C substituting for Si at the Σ9 (221)[1-10] symmetric tilt grain boundary in fluorite CoSi2, 0.79 solute atoms per nm² / DFT-r2SCAN (remark: not checked against measurements) / segregation energy from the same sort of site in bulk CoSi2 (negative if bound) (most stable site): -1.24 eV